Compound  Symmetry  Case  Method  Remark  EA [eV]
NiPO₃  C2/m  sheet, number of layers: 1  DFT-LDA  not the ground state  6.93